First-principles data

| Formula | Case | Theory | Remark | Mean length of the stretching bonds [Å] |
|---|---|---|---|---|
| amorphous SiO2 surface model (OH coverage = 4.1 nm⁻²) | band of the antisymmetric Si-O stretch of O bonded to two Si (one mode per cell) at the reacting site after the step O-H* + SiPh(OMe)3 → O-SiPh(OMe)2* + MeOH, 1.5 nm² cell | rev-vdW-DF2 | one small patch, and a learned potential made the glass; the product may have lower forms | 1.656 |
| H-terminated Si(100)-(2×1) (one H per dimer atom) | band of the antisymmetric C-H stretch of CH3 bonded to Si (6 modes per cell) at the reacting site after the step Si-H* + SiMe3(NMe2) → Si-SiMe3* + HNMe2, 1.2 nm² cell | rev-vdW-DF2 | the product may have lower forms | 1.102 |
| β-Si3N4(0001) with 6.0 Cl and 6.0 NH per nm² | band of the antisymmetric Si-N stretch of NH bonded to two Si (mixed with the bend of NH bonded to two Si; motion of the slab's own bonds; 9 modes per cell), 1.5 nm² cell | PBEsol | - | 1.699 |
| bare Mo(110) | band of the antisymmetric Mo-N stretch of NH2 bonded to two Mo (one mode per cell) at the reacting site after the step NH3 → NH2* + H* (NH3 dissociates at a bond to H), 1.1 nm² cell | rev-vdW-DF2 | the product may have lower forms | 2.173 |